At the HISS+SOC level, a (110) thin film of indium gallium arsenide InGaAs₂ (about 8 Å thick, with P for the outermost As) shows an ionization energy of 5.78 eV.

At the r²SCAN level, a neutral Mg-on-Cu antisite in Mg4AuCu (space group I422) (48-atom cell) shows a density of states within about 0.4 eV of the Fermi level of 0.328 states/eV per atom.